Simulation summary

MgNi2O3 (space group Immm)
functional: DFT-r2SCAN
magnetic moment per atom: 0.00 μB/atom

Ag8Se (space group Cmmm)
functional: r²SCAN+rVV10
magnetic moment per atom: 0.00 μB/atom

alpha-BaCu2S2
functional: DFT-r2SCAN
magnetic moment per atom: 0.00 μB/atom

La6N5 (space group R-3m)
functional: r²SCAN+rVV10
magnetic moment per atom: 0.00 μB/atom